Simulation summary

| crystal | case | functional | remark | result |
|---|---|---|---|---|
| adsorbate-free Al(111) | band of the scissor of CH2 bonded to C and Ru (mixed with the C-C stretch of CH2 bonded to C and Ru; 2 modes per cell) at the reacting site after the step Ru(dmbd)(CO)3 → Ru(dmbd)(CO)2* + CO* (dmbd = 2,3-dimethylbutadiene), 1.1 nm² per periodic cell | r²SCAN+rVV10 | such values missed their lab check in r2SCAN+rVV10; the product may have lower forms | harmonic wavenumber of the lowest mode in the band 1492 cm⁻¹; highest harmonic frequency in the band 1510 cm⁻¹ |
| bare Ge(100), with buckled dimers (p(2×2)) | band of the umbrella of CH3 bonded to N (mixed with the antisymmetric deformation of CH3 bonded to N; 8 modes per cell) at the reacting site after the step Hf(NMe2)4 → Hf(NMe2)3* + NMe2*, 1.3 nm² cell | r²SCAN+rVV10 | the product may have lower forms | harmonic wavenumber of the lowest mode in the band 1405 cm⁻¹; highest harmonic frequency in the band 1451 cm⁻¹ |
| (0001)-oriented α-Al2O3 with a hydroxylated surface (15.3 bridging OH sites/nm²) | band of the Al-O stretch of OH bonded to two Al (mixed with the bend of OH bonded to two Al; 3 modes per cell) at the reacting site after the step O-H* + MoCl5 → O-MoCl4* + HCl, 1.4 nm² per periodic cell | r²SCAN+rVV10 | such values missed their lab check in r2SCAN+rVV10; the product may have lower forms; less sure, as it couples to atoms that were held | harmonic wavenumber of the lowest mode in the band 711 cm⁻¹; highest harmonic frequency in the band 716 cm⁻¹ |
| OH-terminated amorphous SiO2 (4.1 OH nm⁻²) | band of the bend of OH bonded to Si (the lower in wavenumber of 2 such; 2 modes per cell) at the reacting site after the step O-H* + SiMe3(OEt) → O-SiMe2(OEt)* + CH4, 1.5 nm² per periodic cell | r²SCAN+rVV10 | such values missed their lab check in r2SCAN+rVV10; one small patch, and a learned potential made the glass; the product may have lower forms | harmonic wavenumber of the lowest mode in the band 1067 cm⁻¹; highest harmonic frequency in the band 1081 cm⁻¹; harmonic wavenumber for polarization perpendicular to the surface 1070 cm⁻¹; infrared absorption wavenumber (harmonic approx., in-plane field) 1079 cm⁻¹ |